SrWBS5 (Cmme, #67) | r²SCAN | cell volume per atom: 23 Å³ per atom
TiBO3 (C2/c) | r²SCAN | density: 3.77 g/cc | energy above the convex hull of competing phases: 26 meV atom⁻¹ | energy of cohesion: 6.74 eV per atom
SrLa3SbSe4 (Pnma, #62) | r²SCAN | density: 5.34 g/cc | energy above the convex hull of competing phases: 105 meV atom⁻¹ | energy of cohesion: 4.99 eV per atom
RuWO5 (Cc, #9) | r2SCAN+rVV10 | E_form: -1.8 eV per atom
CeTm2O4 (Pnma, #62) | r2SCAN+U | cell volume per atom: 14 Å³ per atom
MnAlZrO5 (P4mm, #99) | r2SCAN+U (remark: the magnetic order is undecided) | maximum local magnetic moment: 3.96 Bohr magnetons | volume magnetization μ_0M: 0.45 T | magnitude of the spin polarisation P at the Fermi energy: 100 % | energetic preference for ferromagnetism over the lowest-lying alternative ordering: 0.0 meV per magnetic atom
GdBi3O6 (R-3m) | r2SCAN+rVV10 | maximum local magnetic moment: 6.87 Bohr magnetons | volume magnetization μ_0M: 0.00 T | energetic preference for ferromagnetism over the lowest-lying alternative ordering: -2 meV per magnetic atom
B2 FeCo (Pm-3m) | r²SCAN | density: 8.34 g/cc | energy above the convex hull of competing phases: -21 meV atom⁻¹ | energy of cohesion: 4.91 eV per atom | DOS(E_F): 0.32 per eV per atom [expt.: density = 8.2 g/cm³ (wairauite)]
Ir4B (Pm) | r²SCAN | net spin moment: 0.0 Bohr magnetons per atom
BaZrNbSe5 (P-1) | r²SCAN (remark: the magnetic order is undecided) | net spin moment: 0.0 Bohr magnetons per atom
Ge2O3 (P21/c) | r2SCAN+U | cell volume per atom: 12 Å³ per atom
Mg4Ni2SiO8 (I4/mmm, #139) | r2SCAN+U | maximum local magnetic moment: 1.65 Bohr magnetons | volume magnetization μ_0M: 0.00 T | energetic preference for ferromagnetism over the lowest-lying alternative ordering: -117 meV per magnetic atom
Sr2WO4S (P2/c, #13) | r²SCAN | density: 4.85 g/cc | energy above the convex hull of competing phases: 77 meV atom⁻¹ | energy of cohesion: 5.94 eV per atom
MgB12H10 (Imma, #74) | HSE | calculated VBM–CBM gap: 5.3 eV
Pt3InAs5 (P212121) | r2SCAN+rVV10 | net spin moment: 0.0 Bohr magnetons per atom
Hf2TiN2 (C2/m) | r²SCAN | rigidity modulus: 133 GPa | elastic modulus: 331 GPa
SrCaSi (Pnma, #62) | r²SCAN | E_form: -0.5 eV per atom
BiMoSbSe5 (Pbam, #55) | r2SCAN+rVV10 | density: 6.58 g/cc | energy above the convex hull of competing phases: 180 meV atom⁻¹ | energy of cohesion: 3.44 eV per atom | DOS(E_F): 0.23 per eV per atom
OsSbSe (P21/c, #14) | r2SCAN+rVV10 | cell volume per atom: 20 Å³ per atom
BaNiInO4 (Pmmn, #59) | r2SCAN+U | E_form: -1.9 eV per atom
AlSi3N5 (P21/m) | r²SCAN | cell volume per atom: 11 Å³ per atom
Gd2Mg2O5 (P-3m1, #164) | r²SCAN | E_form: -3.3 eV per atom
Sr2Ag2O3 (Cc, #9) | r²SCAN | E_form: -1.7 eV per atom
YCrNbO7 (R-3, #148) | r2SCAN+rVV10 | E_form: -2.7 eV per atom